Calculated properties

| Crystal | Method | Remark | Result |
|---|---|---|---|
| gas-phase reaction CH3C(CH2)OH → CH3CCH + H2O | CCSD(T)//PBE0-D3(BJ) | not checked against measurements | heat of reaction, ΔH, at 298 K 112.5 kJ mol⁻¹ |
| gas-phase reaction NiHBr → Ni + HBr | r2SCAN-D4//PBE0-D3(BJ) | not checked against measurements; a ground state's spin is unsure; the program warned about an electronic state | ΔrH(298 K) 220.2 kJ mol⁻¹ |
| protonolysis channel of the gas-phase PtCl2(CO)2 + HN(CH3)2 reaction leading to Pt(N(CH3)2)Cl(CO)2 + HCl | ωB97M-V//ωB97X-D3(BJ) | this method missed its lab check on transition metals' reaction enthalpies | reaction enthalpy ΔHr (298 K) 81.2 kJ mol⁻¹; ΔGr at 1 bar and 100 °C 91.2 kJ mol⁻¹; ΔGr at 1 bar and 200 °C 94.1 kJ mol⁻¹; ΔGr at 1 bar and 300 °C 96.8 kJ mol⁻¹; ΔGr at 1 bar and 400 °C 99.5 kJ mol⁻¹ |
| ZrCl4 + SiHCl3 → Zr(SiCl3)Cl3 + HCl (silylation, gas phase) | PBE0-D3(BJ)//ωB97X-D3(BJ) | not checked against measurements | reaction enthalpy ΔHr (298 K) 179.5 kJ mol⁻¹ |